{"formula": "TaNI2* on the N-terminated ε-TaN(10-11) surface", "xc": "RPBE//rev-vdW-DF2", "remark": "the same calculation in rev-vdW-DF2 missed its lab check; some starts fell apart, so it may be short-lived", "ΔEf [Ta(s), HI(g), NH3(g), H2(g) reference] [eV]": -4.32}
{"formula": "atomic nitrogen adsorbed on Si-terminated Mo5Si3(110)", "xc": "RPBE//rev-vdW-DF2", "remark": "the same calculation in rev-vdW-DF2 missed its lab check", "formation energy relative to NH3(g) and H2(g) [eV]": 0.26}
{"formula": "an O vacancy near the interface of SiO2 on 4H-SiC(1-100)", "case": "4.6 Å into the amorphous SiO2 from interface 2, at a site bonded to 2 Si, Fermi level at the VBM of 4H-SiC, against O2 molecules", "xc": "DFT-HSE06", "remark": "one site in one model; not checked against measurements", "ΔEf, charge state +1 [eV]": 4.51, "ΔEf, charge state 0 [eV]": 6.63, "ΔEf, charge state -1 [eV]": 10.05, "ΔEf, charge state -2 [eV]": 13.88}
{"formula": "Ti(HBr)(NH2)Br2/TiN(100) with mixed N/Ti termination", "xc": "r²SCAN+rVV10//rev-vdW-DF2", "remark": "the same calculation in rev-vdW-DF2 missed its lab check", "ΔEf [Ti(s), HBr(g), NH3(g), H2(g) reference] [eV]": -6.71}
{"formula": "intact N2 molecule in the interstitial space of amorphous In–Ga–Zn oxide (In/Ga/Zn = 3/1/1)", "case": "at a site beside a void where it rests at charge 0 as an N2 molecule, with N bonded to In at 2.62 Å, and N bonded to no metal, Fermi level at the conduction band minimum, against N2 gas", "xc": "DFT-r2SCAN", "remark": "a learned potential made the glass; not checked against measurements; without dispersion; one site in one model", "ΔEf (charge 0) [eV]": 1.02}
{"formula": "CF3C(O)CO on Rh(211)", "xc": "rev-vdW-DF2", "remark": "this method missed its lab check", "E_form using H2O, CH4, HF and H2 gases as references [eV]": 5.10}
{"formula": "N_O in amorphous In-Ga oxide (In:Ga = 1:5)", "case": "at an O site originally bonded to Ga at 1.80 Å, Ga at 1.85 Å, Ga at 1.95 Å, Fermi level at the conduction band minimum, against ½N2 and ½O2", "xc": "DFT-HSE06", "remark": "a learned potential made the glass; not checked against measurements, and a related check on crystals missed; a single hole may be bound too weakly; one site in one model", "ΔEf (charge 0) [eV]": 4.82}
{"formula": "Si2 on the silicon-terminated IrSi(011) surface, Miller index referred to axes b < a < c", "xc": "RPBE//rev-vdW-DF2", "remark": "the same calculation in rev-vdW-DF2 missed its lab check", "formation energy relative to SiH4(g) and H2(g) [eV]": -0.65}
{"formula": "atomic Si adsorbed on Ni-terminated δ-Ni2Si(100) (axes b < a < c)", "xc": "RPBE//rev-vdW-DF2", "remark": "the same calculation in rev-vdW-DF2 missed its lab check; the surface itself rearranges", "formation energy relative to SiH4(g) and H2(g) [eV]": -0.51}
{"formula": "CHC(CF)O on Cu(111)", "xc": "r²SCAN+rVV10//rev-vdW-DF2", "remark": "the same calculation in rev-vdW-DF2 missed its lab check", "E_form using CH4, H2O, HF and H2 gases as references [eV]": 7.05}
{"formula": "CH2C(O)CHC(CH2)O* on CO-precovered Ru(0001), 3.9 CO nm⁻²", "case": "1.02 nm² cell", "xc": "optB88-vdW//rev-vdW-DF2", "remark": "the same calculation in rev-vdW-DF2 missed its lab check on clean surfaces", "formation energy referenced to gas-phase CH4, H2O and H2 [eV]": 3.86, "change in adsorption energy relative to the clean surface (positive = weaker binding) [eV]": 0.24}
{"formula": "Al(CH3CH(CH2)CH3)3F surface species on the Al-terminated (110) facet of γ-phase TiAl", "xc": "optB88-vdW//rev-vdW-DF2", "remark": "the same calculation in rev-vdW-DF2 missed its lab check", "ΔEf [Al(s), CH4(g), HF(g), H2(g) reference] [eV]": 4.03}
{"formula": "interstitial H near the Si4O5N2/Si(001) interface", "case": "0.9 Å into the Si from interface 1, bonded to 1 N at charge +1, bonded to 1 Si at charge -1, Fermi level at the VBM of Si, against H2 molecules", "xc": "DFT-HSE06", "remark": "one site in one model; not checked against measurements", "ΔEf, charge state -1 [eV]": 1.85}
{"formula": "SiCl3 adsorbed on Si-terminated CoSi2(111)", "xc": "rev-vdW-DF2", "remark": "this method missed its lab check", "formation energy referenced to gas-phase HCl, SiH4 and H2 [eV]": -3.48}
{"formula": "Cl on O's site in amorphous In-Ga oxide (In:Ga = 3:1)", "case": "at an O site originally bonded to In at 2.15 Å, In at 2.16 Å, In at 2.17 Å, In at 2.21 Å, Fermi level at the conduction band minimum, against ½Cl2 and ½O2", "xc": "DFT-r2SCAN", "remark": "a learned potential made the glass; not checked against measurements; one site in one model", "ΔEf (charge +1) [eV]": 2.45}
{"formula": "SiClOC(CH3)(CHC(CH3)(O)) adsorbed on Ni/Si-terminated NiSi(010) (axes b < a < c)", "xc": "rev-vdW-DF2", "remark": "this method missed its lab check", "formation energy, gas references CH4, H2O, SiH4, HCl and H2 [eV]": 0.91}
{"formula": "CH3C(C)C on Ir(111)", "xc": "rev-vdW-DF2", "remark": "this method missed its lab check", "formation energy relative to CH4(g) and H2(g) [eV]": 4.07}
{"formula": "interstitial F in amorphous In-Ga-Zn oxide (In:Ga:Zn = 4:2:3)", "case": "at a site where it rests at charge -1 as a fluoride ion, with F bonded to In at 2.25 Å, In at 2.28 Å, Zn at 2.29 Å, Fermi level at the conduction band minimum, against ½F2", "xc": "HSE06 (relaxed in HSE06)", "remark": "a learned potential made the glass; not checked against measurements; one site in one model", "ΔEf (charge -1) [eV]": -3.08}
{"formula": "Al(acac)(CH3)(ads) on NiAl(110) terminated by a mixed Al/Ni layer", "case": "acac: acetylacetonate", "xc": "optB88-vdW//rev-vdW-DF2", "remark": "the same calculation in rev-vdW-DF2 missed its lab check", "ΔEf [Al(s), CH4(g), H2O(g), H2(g) reference] [eV]": 2.43}
{"formula": "CHC on Si-terminated TaSi2(10-12)", "xc": "optB88-vdW//rev-vdW-DF2", "remark": "the same calculation in rev-vdW-DF2 missed its lab check", "formation energy relative to CH4(g) and H2(g) [eV]": 2.11}
{"formula": "interstitial H in amorphous In-Ga-Zn oxide (In:Ga:Zn = 1:1:4)", "case": "mean over sites, Fermi level at the conduction band minimum, against ½H2", "xc": "DFT-r2SCAN", "remark": "a learned potential made the glass; not checked against measurements; some of its traps are shallow in r2SCAN, and may ionise in a larger cell", "ΔEf (charge -1) [eV]": 0.79}
{"formula": "amorphous indium zinc oxide (In:Zn = 1:1) with self-trapped holes forming a peroxide defect of charge +2", "case": "on atoms within a few Å of an O site at the top of the valence band, originally bonded to Zn at 2.00 Å, In at 2.09 Å, Zn at 2.09 Å, In at 2.17 Å, Fermi level at the conduction band minimum, against the perfect film", "xc": "DFT-HSE06", "remark": "a learned potential made the glass; not checked against measurements, and a related check on crystals missed; one site in one model", "ΔEf (charge +2) [eV]": 1.81}
{"formula": "AlH3Cl/IrAl(110) with mixed Al/Ir termination", "xc": "r²SCAN+rVV10//rev-vdW-DF2", "remark": "the same calculation in rev-vdW-DF2 missed its lab check; a bond is so stretched that an adsorbate may be little more than its pieces", "formation energy, ΔE_form, using solid Al, HCl gas and H2 gas as references [eV]": -4.26}
{"formula": "TiSi2", "sg": "Fddd, no. 70", "case": "neutral missing Si atom, rich limits set by the pure elements or spontaneous vacancies, ignoring other compounds", "xc": "RPBE on r²SCAN geometries", "remark": "not checked against measurements", "Ti-rich formation energy [eV]": 1.56, "Si-rich formation energy [eV]": 2.34}
{"formula": "fluorine interstitial (F_i) in amorphous In2O3", "case": "at a site where it rests at charge -1 as a fluoride ion, with F bonded to In at 2.15 Å, In at 2.19 Å, Fermi level at the conduction band minimum, against ½F2", "xc": "DFT-r2SCAN", "remark": "a learned potential made the glass; not checked against measurements; one site in one model", "ΔEf (charge -1) [eV]": -2.74}
{"formula": "Al(CH3)2 adsorbed on Al/Co-terminated CoAl(110)", "xc": "rev-vdW-DF2", "remark": "this method missed its lab check; some starts fell apart, so it may be short-lived", "formation energy, ΔE_form, using solid Al, CH4 gas and H2 gas as references [eV]": -0.07}
{"formula": "one F atom replacing one O atom in amorphous In-Ga-Zn oxide (In:Ga:Zn atomic ratio 1:2:1)", "case": "at an O site originally bonded to Ga at 1.84 Å, Ga at 1.87 Å, Zn at 2.33 Å, Fermi level at the conduction band minimum, against ½F2 and ½O2", "xc": "DFT-HSE06", "remark": "a learned potential made the glass; not checked against measurements; one site in one model; includes a lasting rearrangement of the glass", "ΔEf (charge -1) [eV]": 0.27}
{"formula": "MoO2(C2H5)Br adsorbed on Mo(110)", "xc": "RPBE//rev-vdW-DF2", "remark": "the same calculation in rev-vdW-DF2 missed its lab check", "ΔEf (vs. Mo(s), HBr(g), CH4(g), H2O(g), H2(g)) [eV]": -1.08}
{"formula": "F on O's site in amorphous InGaZnO4 of low density (5.53 g/cm³)", "case": "at an O site originally bonded to In at 2.13 Å, In at 2.16 Å, In at 2.22 Å, In at 2.34 Å, Fermi level at the conduction band minimum, against ½F2 and ½O2", "xc": "HSE06 (relaxed in HSE06)", "remark": "a learned potential made the glass; not checked against measurements; one site in one model", "ΔEf (charge +1) [eV]": -0.63}
{"formula": "one F atom replacing one O atom in amorphous In-Ga-Zn oxide (In:Ga:Zn atomic ratio 1:3:6)", "case": "at an O site originally bonded to Ga at 1.82 Å, Zn at 1.87 Å, Zn at 1.94 Å, Fermi level at the conduction band minimum, against ½F2 and ½O2", "xc": "DFT-HSE06", "remark": "a learned potential made the glass; not checked against measurements; one site in one model", "ΔEf (charge +1) [eV]": -0.48, "ΔEf (charge -1) [eV]": 0.80}
{"formula": "O at an interstitial site in amorphous In-Ga oxide (In:Ga = 1:2 at. ratio)", "case": "at a site where it rests at charge 0 as a peroxide ion, with O bonded to Ga at 1.88 Å, Ga at 2.12 Å, and O bonded to Ga at 2.00 Å, Ga at 2.01 Å, Fermi level at the conduction band minimum, against ½O2", "xc": "HSE06 (relaxed in HSE06)", "remark": "a learned potential made the glass; not checked against measurements, and a related check on crystals missed; one site in one model; includes a lasting rearrangement of the glass", "ΔEf (charge -1) [eV]": -0.45, "ΔEf (charge -2) [eV]": -2.01}
{"formula": "CH2CC adsorbed on Al-terminated RuAl(100) precovered with 1.9 tmm per nm²", "case": "1.07 nm² cell, tmm: trimethylenemethane", "xc": "r²SCAN+rVV10//rev-vdW-DF2", "remark": "the same calculation in rev-vdW-DF2 missed its lab check on clean surfaces", "formation energy relative to CH4(g) and H2(g) [eV]": 4.85, "change in adsorption energy relative to the clean surface (positive = weaker binding) [eV]": -0.05}